Calculated properties

| formula | case | functional | remark | result |
|---|---|---|---|---|
| clean W(110) | reaction Hf(NEtMe)4 → C12H31HfN4* + H* (by C-H scission; Hf(NEtMe)4 = tetrakis(ethylmethylamido)hafnium) at a full inhibitor layer of butanethiol (bound by BuSH → C4H9* + S* + ½ H2; 2.7 per nm²), less one molecule per cell,, 10 Pa gas pressure, 1.48 nm² cell | transition-state theory on optB88-vdW//r2SCAN+rVV10 | not checked against measurements; a product has no bond to the surface, and might desorb; with estimated vibrations | common logarithm of the rate coefficient for the reverse process (per second) at 250 °C 11.3 |
| amorphous HfO2 with 6.7 OH per nm² | reaction Zr(NMe2)4 → ZrC8H24N4(H)* (in which the surface's O-H bond parts, with what it took from the surface in brackets; Zr(NMe2)4 = tetrakis(dimethylamido)zirconium), 1.19 nm² cell, gas at 10 Pa | transition-state theory on rev-vdW-DF2//r2SCAN+rVV10 | this method missed its lab check on sticking probabilities; from a constrained structure, not a true saddle; one patch of a glass that a learned potential made; with estimated vibrations | common logarithm of the rate coefficient for the reverse process (per second) at 250 °C 6.8; log10 of the forward turnover frequency in s⁻¹ at 250 °C, neglecting the reverse reaction 4.1 |